DFT results

Tl$_2$MgGeS$_4$ (space group I$\bar{4}$2m)
functional: PBEsol
formation energy per atom: -0.7 eV per atom

HfTaAl$_2$ (space group P4/mmm)
functional: PBEsol
formation energy per atom: -0.3 eV per atom

CuZn$_2$AlS$_4$ (space group I$\bar{4}$)
functional: r2SCAN
formation energy per atom: -1.0 eV per atom

Ba2ZrTiS6 (space group Fm-3m)
functional: BLYP
formation energy per atom: -1.8 eV per atom

BaPd$_2$Cu$_3$ (space group P6/mmm)
functional: LDA
formation energy per atom: -0.2 eV per atom

K$_2$ZnCdSTe$_2$ (space group Cm)
functional: LDA
formation energy per atom: -0.8 eV per atom

Ba$_2$TlSbO$_6$ (space group I4/m)
functional: rVV10
formation energy per atom: -2.1 eV per atom

TiAu$_5$ (space group Cmmm)
functional: SevenNet-l3i5 (machine-learned potential)
remark: doubtful: it relaxed to a cell whose proportions differ from the given one's by over 8%
formation energy per atom: -0.2 eV per atom

LaCuIn$_3$ (space group I4mm)
functional: r2SCAN
formation energy per atom: -0.5 eV per atom

In$_4$AlP$_4$As (space group Imm2)
functional: HSE06
formation energy per atom: -0.4 eV per atom

Ga$_2$Al$_3$O$_8$ (space group C2/m)
functional: r2SCAN
formation energy per atom: -2.6 eV per atom

Ni2CuAl3 (space group P-3m1)
functional: SCAN
remark: doubtful: it includes the strain energy of another functional's geometry
formation energy per atom: -0.7 eV per atom

Li2CdGeSe2Te2 (space group C2)
functional: optB86b-vdW
remark: doubtful: it includes the strain energy of another functional's geometry
formation energy per atom: -0.6 eV per atom

RbFeF$_6$ (space group R$\bar{3}$m)
functional: HSE06
formation energy per atom: -2.2 eV per atom

CuRuCo$_4$Ni$_4$ (space group P2/m)
functional: optB88-vdW
remark: doubtful: it includes the strain energy of another functional's geometry
formation energy per atom: 0.1 eV per atom

CsAg$_2$Cl$_2$I (space group P2$_1$/m)
functional: r2SCAN
formation energy per atom: -1.1 eV per atom